Calculated properties

| crystal | symmetry | case | functional | remark | result |
|---|---|---|---|---|---|
| c-AsB | - | vanadium-for-boron substitution, net spin moment: 2 μB for charge 0, 3 μB for charge -1, metastable defect configuration for charge -1 | HISS | such values missed their lab check | photoluminescence linewidth at 0 K for recombination of a conduction-band electron with the defect in charge state 0 0.12 eV; emission bandwidth at 0 K for hole capture by a center of charge -1 0.14 eV |
| A-type La$_2$O$_3$ | - | nitrogen-for-oxygen substitution, net spin moment: 0 μB for charge +7, 1 μB for charge +6, metastable defect configuration for charge +7 | DD-r²SCAN | it has rearranged away from the named sites; a lower electronic state was found; one charge is never the lowest (negative U); an unsure charge correction; such values missed their lab check | photoluminescence linewidth at 0 K for recombination of a conduction-band electron with the defect in charge state +7 0.52 eV |
| cubic SZn | - | germanium-for-zinc substitution, spin-polarized, total moment 0 μB at charge state +2 and 1 μB at charge state +1 | r2SCAN | such values missed their lab check | photoluminescence linewidth at 0 K for recombination of a conduction-band electron with the defect in charge state +2 0.37 eV |
| ordered Hf$_{0.5}$Zr$_{0.5}$O$_2$ | No. 7 | complex formed by an interstitial hydrogen atom and a tungsten-for-hafnium substitution, net spin moment: 1 μB for charge -2, 0 μB for charge -3, metastable defect configuration for charge -3 | HISS | the host also self-traps holes; such values missed their lab check | emission bandwidth at 0 K for hole capture by a center of charge -3 0.48 eV |
| diamond cubic Si | Fd-3m | Ge on Si's site next to interstitial C, net spin 1 μB at charge +1 and 0 μB at charge 0 | HSE06 | such values missed their lab check | photoluminescence linewidth at 0 K for recombination of a conduction-band electron with the defect in charge state +1 0.14 eV; emission bandwidth at 0 K for hole capture by a center of charge 0 0.13 eV |
| hafnon (HfO$_4$Si) | - | silicon-on-hafnium antisite defect, spin-polarized, total moment 1 μB at charge state +1 and 0 μB at charge state 0 | HSE06 | the same atoms are lower as another defect; such values missed their lab check | photoluminescence linewidth at 0 K for recombination of a conduction-band electron with the defect in charge state +1 0.61 eV |
| C-type O$_3$Y$_2$ | - | copper-for-yttrium substitution, 6-coordinate Y site, mean Y–O bond length 2.28 Å, spin-only moments 1 μB (charge -1) and 0 μB (charge -2) | HSE06 | it has rearranged away from the named sites; the host also self-traps holes; such values missed their lab check | emission bandwidth at 0 K for hole capture by a center of charge -2 0.49 eV |
| zinc-blende AsGa | No. 216 | palladium-for-gallium substitution, spin-polarized, total moment 3 μB at charge state 0 and 2 μB at charge state -1 | HISS | the spin is unsure; such values missed their lab check | photoluminescence linewidth at 0 K for recombination of a conduction-band electron with the defect in charge state 0 0.10 eV; emission bandwidth at 0 K for hole capture by a center of charge -1 0.12 eV |
| β-Ga$_2$O$_3$ | No. 12 | sodium-for-gallium substitution, 6-coordinate Ga site, mean Ga–O bond length 2.00 Å, spin-only moments 2 μB (charge +2) and 1 μB (charge +1) | HSE06 | such values missed their lab check | photoluminescence linewidth at 0 K for recombination of a conduction-band electron with the defect in charge state +2 0.50 eV |
| zinc-blende GaP | No. 216 | platinum-for-gallium substitution, spin-polarized, total moment 0 μB at charge state -1 and 1 μB at charge state -2 | r2SCAN | the spin is unsure; a lower electronic state was found; such values missed their lab check | photoluminescence linewidth at 0 K for recombination of a conduction-band electron with the defect in charge state -1 0.12 eV |
| 2H-AlN | - | complex formed by a nitrogen vacancy and a calcium-for-aluminum substitution, spin-polarized, total moment 0 μB at charge state 0 and 1 μB at charge state -1 | r2SCAN | such values missed their lab check | emission bandwidth at 0 K for hole capture by a center of charge -1 0.53 eV |
| β-N$_4$Si$_3$ | - | complex formed by an interstitial hydrogen atom and a titanium-for-silicon substitution, spin-polarized, total moment 0 μB at charge state -1 and 1 μB at charge state -2 | HSE06 | such values missed their lab check | emission bandwidth at 0 K for hole capture by a center of charge -2 0.57 eV |
| GaInO$_4$Zn | No. 10 | complex formed by a lithium-for-zinc substitution and an aluminum-for-gallium substitution, cation-ordered structure, total magnetic moment 2 μB for q = +1 and 1 μB for q = 0 | HISS | the pair isn't bound at some charges; such values missed their lab check | photoluminescence linewidth at 0 K for recombination of a conduction-band electron with the defect in charge state +1 0.56 eV |
| zinc-blende CSi | - | chlorine-for-carbon substitution, spin-polarized, total moment 1 μB at charge state +2 and 0 μB at charge state +1 | DD-r²SCAN | such values missed their lab check | photoluminescence linewidth at 0 K for recombination of a conduction-band electron with the defect in charge state +2 0.26 eV; emission bandwidth at 0 K for hole capture by a center of charge +1 0.27 eV |
| zinc-blende InP | - | arsenic-for-indium substitution, spin-polarized, total moment 0 μB at charge state +2 and 1 μB at charge state +1 | HISS | such values missed their lab check | photoluminescence linewidth at 0 K for recombination of a conduction-band electron with the defect in charge state +2 0.21 eV; emission bandwidth at 0 K for hole capture by a center of charge +1 0.20 eV |
| wurtzite GaN | No. 186 | complex formed by a nitrogen vacancy and a manganese-for-gallium substitution, spin-polarized, total moment 5 μB at charge state 0 and 4 μB at charge state -1 | r2SCAN | such values missed their lab check | emission bandwidth at 0 K for hole capture by a center of charge -1 0.38 eV |
| Cu2O | Pn-3m | interstitial H, net spin 0 μB at charge +1 and 1 μB at charge 0, in a metastable form at charge +1 | DD-r²SCAN | such values missed their lab check | photoluminescence linewidth at 0 K for recombination of a conduction-band electron with the defect in charge state +1 0.15 eV; emission bandwidth at 0 K for hole capture by a center of charge 0 0.14 eV |
| ZrSiO4 | I41/amd | vacancy of Si, net spin 1 μB at charge -1 and 0 μB at charge -2, in a metastable form at charge -1 | HISS | one charge is never the lowest (negative U); such values missed their lab check | photoluminescence linewidth at 0 K for recombination of a conduction-band electron with the defect in charge state -1 0.53 eV; emission bandwidth at 0 K for hole capture by a center of charge -2 0.62 eV |
| rutile O$_2$Ti | - | iridium-for-titanium substitution, spin-polarized, total moment 2 μB at charge state +1 and 1 μB at charge state 0 | DD-r²SCAN | depends on the cell's size; the host also self-traps holes; such values missed their lab check | emission bandwidth at 0 K for hole capture by a center of charge 0 0.45 eV |
| sinoite (N$_2$OSi$_2$) | - | carbon-for-nitrogen substitution, spin-polarized, total moment 0 μB at charge state +1 and 1 μB at charge state 0 | HSE06 | a lower electronic state was found; such values missed their lab check | photoluminescence linewidth at 0 K for recombination of a conduction-band electron with the defect in charge state +1 0.59 eV |
| α-Al2O3 | R-3c | Ag on Al's site, net spin 0 μB at charge +2 and 1 μB at charge +1 | HISS | such values missed their lab check | photoluminescence linewidth at 0 K for recombination of a conduction-band electron with the defect in charge state +2 0.76 eV |
| monoclinic HfO2 | P21/c | Sc on Hf's site next to interstitial Cu, net spin 0 μB at charge +2 and 1 μB at charge +1 | r2SCAN | such values missed their lab check | photoluminescence linewidth at 0 K for recombination of a conduction-band electron with the defect in charge state +2 0.55 eV |
| C | Fd-3m | Si on C's site next to a vacancy of C, net spin 2 μB at charge 0 and 1 μB at charge -1 | HSE06 | such values missed their lab check | photoluminescence linewidth at 0 K for recombination of a conduction-band electron with the defect in charge state 0 0.24 eV; emission bandwidth at 0 K for hole capture by a center of charge -1 0.14 eV |
| monoclinic O$_2$Zr | - | nickel-for-zirconium substitution, spin-polarized, total moment 1 μB at charge state +1 and 2 μB at charge state 0 | DD-r²SCAN | the same atoms are lower as another defect; such values missed their lab check | photoluminescence linewidth at 0 K for recombination of a conduction-band electron with the defect in charge state +1 0.64 eV |
| diamond-cubic Ge | - | complex formed by substitutional carbon and substitutional bismuth, spin-polarized, total moment 1 μB at charge state 0 and 0 μB at charge state -1 | HISS | such values missed their lab check | emission bandwidth at 0 K for hole capture by a center of charge -1 0.14 eV |
| zinc-blende Si$_{0.5}$Ge$_{0.5}$ | - | complex formed by an interstitial oxygen atom and a germanium vacancy, atomically ordered alloy, net magnetization 1 μB/cell (q = -1), 0 μB/cell (q = -2) | HISS | the same atoms are lower as another defect; such values missed their lab check | emission bandwidth at 0 K for hole capture by a center of charge -2 0.12 eV |
| alpha-quartz O$_2$Si | No. 154 | complex formed by an interstitial copper atom and a boron-for-silicon substitution, net spin moment: 1 μB for charge -1, 0 μB for charge -2, metastable defect configuration for charge -1 | r2SCAN | it has rearranged away from the named sites; one charge is never the lowest (negative U); such values missed their lab check | photoluminescence linewidth at 0 K for recombination of a conduction-band electron with the defect in charge state -1 0.54 eV; emission bandwidth at 0 K for hole capture by a center of charge -2 0.53 eV |
| tetragonal SrTiO3 | I4/mcm | Rh on Ti's site, net spin 3 μB at charge +2 and 2 μB at charge +1 | HISS | depends on the cell's size; may include a distortion of the host itself; such values missed their lab check | photoluminescence linewidth at 0 K for recombination of a conduction-band electron with the defect in charge state +2 0.55 eV |
| rock-salt MgO | - | platinum-for-magnesium substitution, spin-polarized, total moment 0 μB at charge state +2 and 1 μB at charge state +1 | HISS | such values missed their lab check | emission bandwidth at 0 K for hole capture by a center of charge +1 0.81 eV |
| sphalerite SeZn | - | tin-for-zinc substitution, spin-polarized, total moment 0 μB at charge state +2 and 1 μB at charge state +1 | DD-r²SCAN | such values missed their lab check | photoluminescence linewidth at 0 K for recombination of a conduction-band electron with the defect in charge state +2 0.27 eV; emission bandwidth at 0 K for hole capture by a center of charge +1 0.24 eV |